Simulation summary

[PBE+D3(BJ)] Bi1 Sb1 Te3 in R3m, ultrathin sheet, 1-layer: electron band mass = 0.10 m0
[DFT (PBEsol)] Pt4 Ru1 in Immm: electronic DOS in a window of about ±0.2 eV centered on the Fermi energy = 1.295 states/eV per atom
[DFT (PBEsol)] YScInN3 in P3m1: electron band mass = 0.47 m0
[LAK] Bi2Te3 in R-3m, neutral Te vacancy (6-fold site), under -2.25% of biaxial strain in the (0001) plane, 35-atom cell, Bi-rich (remark: doubtful: it includes the strain energy of another functional's geometry): defect formation energy = 0.80 eV
[DFT (PBEsol)] N5 Sc3 Y2 in C2/m: E_f = -1.96 eV atom⁻¹
[DFT (PBEsol)] Ge2N2O in Cmc21, (010) surface, 11.6 Å film: electron affinity χ = 4.78 eV
[PET-OMAD-S (machine-learned potential)] Mg6 S1 Se2 Te3 in Cm: isotropic shear modulus μ (Hill approximation) = 12.58 GPa, Hill-averaged Young's modulus = 34.18 GPa, frequency of the highest optical mode at Γ in the computed cell = 319.5 cm^-1
[vdW-DF-cx] As1 Br1 Zr1 in P3m1, ultrathin sheet, 3 monolayers (remark: doubtful): ionization energy = 6.11 eV
[DFT (r2SCAN)] Ge3C in P2/m, neutral C vacancy, 32-atom cell: electronic DOS in a window of about ±0.4 eV centered on the Fermi energy = 0.187 states/eV per atom
[PBE+D3(BJ)] chalcopyrite AGS, (110) slab, 4.1 Å thin film: ionization energy = 6.33 eV
[PBE+D3(BJ)] Ga2 Se1 Te1 in Cm, ultrathin sheet, 1-layer: average nearest-neighbour interatomic distance = 2.507 Å, distance between the outermost atomic planes = 5.354 Å, unit-cell parameter a = 3.946 Å, b = 22.91 Å
[DFT (PBE)] Al5GaAs4Sb2 in P1: orientationally averaged effective hole mass (harmonic average) = 0.173 m0, ΔE_mix vs. Imm2 Ga₃As₂Sb and Imm2 Al₃As₂Sb = 3.367 meV atom⁻¹
[PET-OMat-S (machine-learned potential)] Re1 Ru1 Ti2 in Fm-3m, Re-site vanadium, on 1 of 8 sublattice sites: energy of substitution = 0.80 eV
[DFT (PBE)] ScSbO4 in I-4, Cd substituting for Sc, 1 in 8: calculated largest energy gap near the Fermi level = 3.203 eV, calculated energy gap between occupied and unoccupied states = 0.191 eV
[DFT (PBE)] Ba3 H12 Li2 Na2 Sr1 in P-4m2, neutral point defect V_Li, 40 atoms per supercell, pure elements as reference: defect formation energy = 3.62 eV
[HSE06+D3(BJ)-ATM] SnGe3O8 in P2/m: calculated bandgap energy = 2.68 eV
[DFT (r2SCAN)] Al4 Cu1 Pt1 in R-3m, point defect Cd_Al (4-fold site), on 1 of 16 sublattice sites: unit-cell parameter a = 4.138 Å, lattice constant c = 20.35 Å, average distance from the dopant site to its 4 nearest neighbors = 2.634 Å, relative change in mean atomic volume = 1.748 %
[DFT (PBE)] FeB-type manganese monoboride in Pnma, (001) slab, 6.2 Å thin film: average nearest-neighbour interatomic distance = 1.923 Å, geometric slab thickness excluding atomic radii = 4.976 Å, shortest interatomic distance = 1.703 Å
[revPBE] TaWMo in Fmm2, (100) surface, 7.9 Å film: WF = 3.39 eV
[DFT (PBE)] In3 Mg1 in I4/mmm: atomic volume = 25.5 Å^3/atom
[HSEsol] scheelite strontium tungstate in I4₁/a, point defect Ta_W, on 1 of 4 sublattice sites: calculated largest energy gap near the Fermi level = 4.867 eV, calculated energy gap between occupied and unoccupied states = 0.327 eV, net spin magnetic moment per cell = 1 μB, maximum atom-resolved spin moment = 0.336 μB
[DFT (r2SCAN)] MgZn4S5 in R3m, P substituting for S (site 2 of 5), 6.67% P: net spin magnetic moment per cell = 1 μB, maximum atom-resolved spin moment = 0.324 μB
[DFT (PBE)] Zn2ScGa3O8 in R-3m: K0 = 160 GPa
[PET-OMAD-S (machine-learned potential)] As1 Ga2 P1 in Pm, neutral point defect V_Ga (site 6 of 6), 24 atoms per supercell, pure elements as reference: defect formation energy = 3.85 eV
[optB88-vdW] Mo1 S3 Se3 W2 in Cm: orientationally averaged effective hole mass (harmonic average) = 0.775 m0
[DFT (PBE)] In2GaAs2Sb in Cm, neutral Ga vacancy, 30-atom cell (remark: doubtful): net spin magnetic moment per cell = 0.252 μB, maximum atom-resolved spin moment = 0.044 μB
[PET-OMAD-S (machine-learned potential)] Ga1 In1 N3 Sc1 in P2₁/m: K0 = 196 GPa
[DFT (PBEsol)] In3Al2P3As2 in Cm, neutral In vacancy (site 1 of 3), 30-atom cell, from the pure elements: defect formation energy = 3.71 eV
[DFT (r2SCAN)] K1 Ni2 Se2 in I4/mmm, point defect Mn_Ni, on 1 of 10 sublattice sites: unit-cell parameter a = 3.846 Å, lattice constant c = 13.91 Å, average distance from the dopant site to its 4 nearest neighbors = 2.489 Å, relative change in mean atomic volume = 3.225 %
[PBE+rVV10L] yttrium diboride, thin (11-20)-oriented layer, film thickness ~12 Å: electronic DOS in a window of about ±0.2 eV centered on the Fermi energy = 0.375 states/eV per atom
[PBE+D3(BJ)] S5 Se1 Sn3 in P3m1, neutral point defect V_S (site 2 of 5), 36-atom supercell: average outward displacement of the defect's nearest neighbors = 0.012 Å, maximum displacement of a host atom from its unrelaxed position = 0.706 Å
[DFT (PBEsol)] Ni1 Pd1 in P-3m1, (10-10) slab, 9.2 Å thin film: WF = 5.15 eV